First-principles data

trigonal ScInAlN3 (P3m1, No. 156) by PET-MAD-S 1.6 (machine-learned potential) => elastic constant C44 123.1 GPa, Poisson's ratio (Voigt–Reuss–Hill average) 0.244, polycrystalline longitudinal sound velocity 8.178 km/s, transverse elastic wave velocity in the polycrystal 4.759 km/s, elastic-constant Debye temperature TD 713.5 K
tetragonal Ag2Cu2Al (I4mm, No. 107) by PET-OMAD-S (machine-learned potential) => elastic constant C44 69.81 GPa, Poisson's ratio (Voigt–Reuss–Hill average) 0.386, polycrystalline longitudinal sound velocity 4.301 km/s, transverse elastic wave velocity in the polycrystal 1.855 km/s, elastic-constant Debye temperature TD 258.3 K
tetragonal CsLiCl2 (P4/nmm, No. 129) by r2SCAN meta-GGA => elastic constant C44 3.75 GPa, Poisson's ratio (Voigt–Reuss–Hill average) 0.323
trigonal Cd2AsCl (P3m1, No. 156) by DFT (PBE) (remark: doubtful) => elastic constant C44 5.34 GPa, Poisson's ratio (Voigt–Reuss–Hill average) 0.406, polycrystalline longitudinal sound velocity 2.650 km/s, transverse elastic wave velocity in the polycrystal 1.056 km/s, elastic-constant Debye temperature TD 113.6 K
Pd2Ni3 (I4/mmm) by SevenNet-l3i5 (machine-learned potential) (remark: doubtful: it relaxed to a cell whose proportions differ from the given one's by over 8%) => elastic constant C44 47.91 GPa
rhombohedral In3Ga2Al2As7 (R3m, No. 160) by MACE-MPA-0 (machine-learned potential) => elastic constant C44 21.24 GPa, Poisson's ratio (Voigt–Reuss–Hill average) 0.314, Vickers hardness HV from an empirical formula 3.720 GPa
rosiaite (PbSb2O6) by DFT (PBEsol) => elastic constant C44 41.79 GPa, Poisson's ratio (Voigt–Reuss–Hill average) 0.316, polycrystalline longitudinal sound velocity 4.910 km/s, transverse elastic wave velocity in the polycrystal 2.546 km/s, elastic-constant Debye temperature TD 344.3 K
MgZnO2 (R3m) by SevenNet-l3i5 (machine-learned potential) => elastic constant C44 36.12 GPa, Poisson's ratio (Voigt–Reuss–Hill average) 0.344, polycrystalline longitudinal sound velocity 6.594 km/s, transverse elastic wave velocity in the polycrystal 3.218 km/s, elastic-constant Debye temperature TD 465.9 K